Calculated properties

Within BEEF-vdW (Quantum ESPRESSO), O/Ir(1 ML)/Pd(111) (ε = -3%) is found to have an O adsorption energy at 1/4 ML coverage of -1.82 eV and a ΔE_ads(O, 1/4 → 1/2 ML) of -1.39 eV.

oxygen on a monolayer of Rh on Pt(111) was studied in the mean of r2SCAN and BEEF-vdW, where its O adsorption energy at 1/4 ML coverage equals -2.51 eV, its ΔE_ads(O, 1/4 → 1/2 ML) equals -1.99 eV, its differential O chemisorption energy (1/2 → 1 ML) equals -1.48 eV, its work function change at 1/4 ML equals 0.36 eV, its perpendicular stretch frequency ν⊥ of O adatoms at 1/4 ML equals 430 1/cm and its swap energy of the two topmost layers of the oxygen-covered surface equals 0.31 eV atom⁻¹.

Within BEEF-vdW (Quantum ESPRESSO, free layers: 2, k points: 12, layers: 4), O/Ni(1 ML)/Cu(111) (ε = -1%) is found to have an O adsorption energy at 1/4 ML coverage of -2.33 eV.

Within RPA (VASP, free layers: 2, layers: 4), oxygen chemisorbed on a one-atom-thick palladium overlayer on iridium on the (111) face of rhodium at +1 percent strain is found to have an O adsorption energy at 1/4 ML coverage of -1.19 eV.

the O/Al(1 ML)/Ir/Al(111) system was studied in r2SCAN (VASP, free layers: 2, k points: 12, layers: 4), where its O adsorption energy at 1/4 ML coverage equals -4.81 eV and its work function change at 1/4 ML equals 0.14 eV.

Within the mean of r2SCAN and BEEF-vdW, oxygen on a monolayer of Tc on Pt on Pd(111) is found to have an O adsorption energy at 1/4 ML coverage of -3.83 eV, a ΔE_ads(O, 1/4 → 1/2 ML) of -3.39 eV, a differential O chemisorption energy (1/2 → 1 ML) of -3.03 eV, a work function change at 1/4 ML of -0.04 eV, a perpendicular stretch frequency ν⊥ of O adatoms at 1/4 ML of 469 1/cm and a swap energy of the two topmost layers of the oxygen-covered surface of 0.92 eV atom⁻¹.

Within PET-MAD (a learned potential), oxygen on a monolayer of Re on Rh on Re(0001) at -1% strain is found to have an O adsorption energy at 1/4 ML coverage of -4.40 eV, a ΔE_ads(O, 1/4 → 1/2 ML) of -4.39 eV, a differential O chemisorption energy (1/2 → 1 ML) of -3.86 eV and a perpendicular stretch frequency ν⊥ of O adatoms at 1/4 ML of 525 1/cm.

adsorbed oxygen on a single-layer Nb skin on Ta(110) was studied in the mean of r2SCAN and BEEF-vdW, where its O adsorption energy at 1/4 ML coverage equals -4.76 eV, its work function change at 1/4 ML equals -0.14 eV and its swap energy of the two topmost layers of the oxygen-covered surface equals 0.12 eV atom⁻¹.

O/Rh(111) at +4% strain was studied in r2SCAN (VASP, four layers), where its O adsorption energy at 1/4 ML coverage equals -2.33 eV and its work function change at 1/4 ML equals 0.33 eV.

O* on Tb(0001) was studied in r2SCAN (VASP, four layers) (remark: unreliable for Cr and the heavier lanthanides), where its O adsorption energy at 1/4 ML coverage equals -6.43 eV.

oxygen chemisorbed on a one-atom-thick nickel overlayer on palladium on the (111) face of platinum at -2.5 percent strain was studied in PET-MAD (a learned potential), where its O adsorption energy at 1/4 ML coverage equals -4.36 eV, its ΔE_ads(O, 1/4 → 1/2 ML) equals -3.75 eV, its differential O chemisorption energy (1/2 → 1 ML) equals -2.40 eV and its perpendicular stretch frequency ν⊥ of O adatoms at 1/4 ML equals 429 1/cm.

Within BEEF-vdW (VASP, free layers: 2, k points: 12, layers: 4), O/Pt(111) at +5% strain is found to have an O adsorption energy at 1/4 ML coverage of -1.32 eV and a work function change at 1/4 ML of 0.17 eV.

Within HSE06 (our DFT code, free layers: 2, k points: 12, layers: 4), O on Pt/Pt/Zn(0001) (ε = +4%) is found to have an O adsorption energy at 1/4 ML coverage of -0.72 eV and a work function change at 1/4 ML of 0.06 eV.

Within the mean of r2SCAN and BEEF-vdW, oxygen on Ta(110) at -2% strain is found to have an O adsorption energy at 1/4 ML coverage of -4.93 eV, a ΔE_ads(O, 1/4 → 1/2 ML) of -4.73 eV, a differential O chemisorption energy (1/2 → 1 ML) of -3.86 eV, a work function change at 1/4 ML of -0.31 eV, a perpendicular stretch frequency ν⊥ of O adatoms at 1/4 ML of 491 1/cm and a swap energy of the two topmost layers of the oxygen-covered surface of 0.00 eV atom⁻¹.

Within r2SCAN (VASP, free layers: 2, k points: 12, layers: 4), O/Ir(111) at +1.3% strain is found to have an O adsorption energy at 1/4 ML coverage of -1.80 eV and a work function change at 1/4 ML of 0.13 eV.

Within the mean of r2SCAN and BEEF-vdW, O/Os/Au/Os(0001) at +4% strain is found to have an O adsorption energy at 1/4 ML coverage of -3.41 eV, a work function change at 1/4 ML of -0.20 eV and a swap energy of the two topmost layers of the oxygen-covered surface of -0.24 eV atom⁻¹.

Within r2SCAN (VASP, free layers: 2, k points: 12, layers: 4, spin orbit: True), O/Ir/Ru/Ir(111) at +3% strain is found to have an O adsorption energy at 1/4 ML coverage of -1.86 eV and a perpendicular stretch frequency ν⊥ of O adatoms at 1/4 ML of 425 1/cm.

Within BEEF-vdW (Quantum ESPRESSO, free layers: 2, k points: 12, layers: 6), O adsorbed on monolayer Pd on Os/Ru(0001) is found to have an O adsorption energy at 1/4 ML coverage of -0.65 eV and a perpendicular stretch frequency ν⊥ of O adatoms at 1/4 ML of 448 1/cm.

adsorbed oxygen on a single-layer Al skin on Ta(110) was studied in PET-MAD (a learned potential), where its O adsorption energy at 1/4 ML coverage equals -5.54 eV, its ΔE_ads(O, 1/4 → 1/2 ML) equals -5.49 eV, its differential O chemisorption energy (1/2 → 1 ML) equals -6.00 eV and its perpendicular stretch frequency ν⊥ of O adatoms at 1/4 ML equals 320 1/cm.

Within the mean of r2SCAN and BEEF-vdW, O/Mo(1 ML)/Ir(111) (ε = +0.8%) is found to have an O adsorption energy at 1/4 ML coverage of -4.32 eV, a work function change at 1/4 ML of -0.20 eV and a swap energy of the two topmost layers of the oxygen-covered surface of 0.63 eV atom⁻¹.

O/Cu(111) at +5% strain was studied in r2SCAN (VASP, free layers: 2, k points: 12, layers: 4), where its O adsorption energy at 1/4 ML coverage equals -1.95 eV and its ΔE_ads(O, 1/4 → 1/2 ML) equals -0.78 eV.

Within BEEF-vdW (VASP, free layers: 2, k points: 18, layers: 4), oxygen chemisorbed on a one-atom-thick rhenium overlayer on osmium on the (111) face of platinum at +2 percent strain is found to have an O adsorption energy at 1/4 ML coverage of -3.58 eV and a work function change at 1/4 ML of 0.00 eV.

Within the mean of r2SCAN and BEEF-vdW, oxygen on a monolayer of Ir on Ir on Rh(111) at -3% strain is found to have an O adsorption energy at 1/4 ML coverage of -1.42 eV, a perpendicular stretch frequency ν⊥ of O adatoms at 1/4 ML of 529 1/cm and a swap energy of the two topmost layers of the oxygen-covered surface of 0.00 eV atom⁻¹.

Within r2SCAN (VASP, free layers: 3, k points: 12, layers: 6), O/Ni/Co/Ni(111) at +2% strain is found to have an O adsorption energy at 1/4 ML coverage of -2.41 eV and a work function change at 1/4 ML of 0.88 eV.